Simulation summary

We ran LDA on an antiparallel bilayer of SnSe2 midway between AbC AcB and AbC BaC stacking (sites lettered from the bottom, anions in capitals, in an applied vertical field D/ε0, positive upward, atoms held fixed) (remark: not checked against measurements) and found that its relative stacking energy in a -2 V/nm applied field (AbC AcB set to zero) is 31.29 meV per unit cell, its relative stacking energy in a -1 V/nm applied field (AbC AcB set to zero) is 31.63 meV per unit cell, its relative stacking energy in a -0.4 V/nm applied field (AbC AcB set to zero) is 31.81 meV per unit cell, its relative stacking energy in a 0 V/nm applied field (AbC AcB set to zero) is 31.92 meV per unit cell, its relative stacking energy in a 0.4 V/nm applied field (AbC AcB set to zero) is 32.02 meV per unit cell and its relative stacking energy in a 1 V/nm applied field (AbC AcB set to zero) is 32.16 meV per unit cell.